Computed values

When KN$_{2}$Ta [I-42d, #122] is calculated with vdW-DF2, the E$_{form}$ is -1.15 eV per atom.
When Cu$_{2}$ScTi [Pmma, #51] is calculated with SevenNet-l3i5 (machine-learned potential) (remark: doubtful), the E$_{form}$ is -0.18 eV per atom.
When CsKAg2Te2 [P-3m1] is calculated with r2SCAN meta-GGA, the E$_{form}$ is -0.78 eV per atom.
We ran RPA@PBEsol on AlCoNiRh [Pmmm, #47] (remark: doubtful: it includes the strain energy of another functional's geometry) and found that its E$_{form}$ is -0.35 eV per atom.
When AlGaSe$_{4}$Sr [Ama2, #40] is calculated with MACE-MPA-0 (machine-learned potential), the E$_{form}$ is -1.18 eV per atom.
We ran HSE06 hybrid DFT on In$_{2}$Ir [P-62m, #189] and found that its E$_{form}$ is -0.20 eV per atom.
We ran PET-OMAD-S (machine-learned potential) on As$_{4}$BeMgSn$_{2}$ [I-4, #82] and found that its E$_{form}$ is -0.20 eV per atom.
We ran r2SCAN meta-GGA on Ca3Mg [P-6m2] and found that its E$_{form}$ is 0.06 eV per atom.
We ran HSE06 hybrid DFT on ordered In$_{0.6}$Al$_{0.4}$As$_{0.8}$Sb$_{0.2}$ [R3m, #160] and found that its E$_{form}$ is -0.37 eV per atom.
When ordered Mg$_{0.25}$Cd$_{0.75}$O [P-43m, #215] is calculated with DFT-LDA, the E$_{form}$ is -1.60 eV per atom.
When BaCa$_{2}$Na$_{3}$P$_{2}$Sb [Amm2, #38] is calculated with MACE-MPA-0 (machine-learned potential), the E$_{form}$ is -0.75 eV per atom.
When CuFeZn$_{2}$ [P4/mmm, #123] is calculated with PET-OMat-S (machine-learned potential), the E$_{form}$ is -0.05 eV per atom.
We ran PBEsol+D3(BJ) on AgRbS$_{2}$Zn [C2/c, #15] (remark: doubtful: it includes the strain energy of another functional's geometry) and found that its E$_{form}$ is -0.80 eV per atom.
We ran PET-OMat-S (machine-learned potential) on IrLiSiZr [F-43m, #216] and found that its E$_{form}$ is -0.82 eV per atom.
When CuPdScSn [F-43m, #216] is calculated with HSE06 hybrid DFT, the E$_{form}$ is -0.77 eV per atom.
We ran MS2 on B$_{6}$TaTi$_{2}$ [P6/mmm, #191] and found that its E$_{form}$ is -0.94 eV per atom.
We ran PET-OMAD-S (machine-learned potential) on Ag$_{6}$Au$_{2}$CuSn$_{3}$ [C2/m, #12] and found that its E$_{form}$ is -0.03 eV per atom.
We ran DFT-LDA on C$_{4}$MoNbTi$_{6}$ [R3m, #160] and found that its E$_{form}$ is -0.61 eV per atom.
We ran DFT (PBEsol) on GaOSc$_{3}$ [P6$_{3}$/mmc, #194] and found that its E$_{form}$ is -1.55 eV per atom.
When Sr2SeS5 [P1] is calculated with DFT (PBEsol), the E$_{form}$ is -1.08 eV per atom.
We ran HSE06 hybrid DFT on Mo$_{4}$NbV [P-3m1, #164] and found that its E$_{form}$ is -0.10 eV per atom.
When RhTa$_{5}$ [P4/mmm, #123] is calculated with SCAN+rVV10, the E$_{form}$ is -0.21 eV per atom.
When CoLi$_{2}$O$_{4}$Sn [P2/m, #10] is calculated with HSE06 hybrid DFT, the E$_{form}$ is -1.80 eV per atom.
When Ga3In2As4Sb [Cm] is calculated with optPBE-vdW, the E$_{form}$ is -0.24 eV per atom.
When Zr2S3Se [C2/m] is calculated with HSE06+D3(BJ), the E$_{form}$ is -1.77 eV per atom.
When Ti4TaWAl6 [C2/m] is calculated with r2SCAN meta-GGA, the E$_{form}$ is -0.36 eV per atom.
We ran r2SCAN meta-GGA on Hf3ZrGe4 [Cm] and found that its E$_{form}$ is -0.72 eV per atom.
We ran WC on BiF$_{6}$Rh [R-3, #148] and found that its E$_{form}$ is -1.89 eV per atom.
We ran HSE06 hybrid DFT on PdSi$_{2}$Ti [Pmn2$_{1}$, #31] (remark: doubtful: it includes the strain energy of another functional's geometry) and found that its E$_{form}$ is -0.58 eV per atom.
We ran rev-vdW-DF2 on CdI$_{4}$Nb [C2/m, #12] (remark: doubtful: it includes the strain energy of another functional's geometry) and found that its E$_{form}$ is -0.64 eV per atom.
When GeSi$_{2}$Ta$_{6}$ [P-62m, #189] is calculated with r2SCAN meta-GGA, the E$_{form}$ is -0.36 eV per atom.
When OSeY [Cmce, #64] is calculated with SevenNet-l3i5 (machine-learned potential), the E$_{form}$ is -2.53 eV per atom.